Computed values

When GaBAl₆N₄As₄ [P1] is calculated with vdW-DF-cx (remark: doubtful: it includes the strain energy of another functional's geometry), the energy of mixing from GaAl3N2As2 and BAl3N2As2 in the Cm structure is -1.912 meV/atom.